Q: What does r2SCAN meta-GGA give for Zr in dilute solid solution in CSiTa<sub>2</sub> [P6<sub>3</sub>/mmc]?
A: The ΔH<sub>sol</sub>(Zr) is -1.42 eV, the enthalpy of dissolution per Zr atom at saturation is 0.63 eV and the lattice volume change per dissolved zirconium atom is 3.9 Å3.

Q: What does r2SCAN meta-GGA give for Zr in dilute solid solution in Ta<sub>2</sub>Nb<sub>5</sub>Co<sub>6</sub> intermetallic [R-3m]?
A: The ΔH<sub>sol</sub>(Zr) is -0.02 eV, the enthalpy of dissolution per Zr atom at saturation is 0.38 eV and the lattice volume change per dissolved zirconium atom is 3.0 Å3.

Q: What does r2SCAN meta-GGA give for Zr in dilute solid solution in scandium hafnium nitride (ScHf<sub>5</sub>N<sub>5</sub>) [C2/m]?
A: The ΔH<sub>sol</sub>(Zr) is -0.49 eV, the enthalpy of dissolution per Zr atom at saturation is 0.09 eV and the lattice volume change per dissolved zirconium atom is 1.1 Å3.